DFT results

r2SCAN predicts that Pd as a dilute alloying solute in ε-W2C has a heat of solution of Pd of 1.07 eV, a heat of solution of Pd at saturation of 1.20 eV and a change of volume by one atom of Pd of 1.3 Å³.

r2SCAN gives Pd as a dilute alloying solute in Hf5ZrN6 in C2/m, no. 12 a heat of solution of Pd of 1.37 eV, a heat of solution of Pd at saturation of 1.86 eV and a change of volume by one atom of Pd of 2.9 Å³.